DFT results

Task: estimate the HSE result for a defect pair of a F substitutional on N and a Li substitutional on Ga in wurtzite GaN (charge +1, spin 1/2, about Cs symmetry, nucleus: Ga with 4 N at 1.93 to 1.94 Å, 1.94 Å from the atom with the most spin) (remark: the isotropic part lacks core polarization).
Answer: isotropic ⁶⁹Ga hyperfine coupling a -106 MHz and axial ⁶⁹Ga hyperfine coupling b (A∥ = a + 2b) 1.34 MHz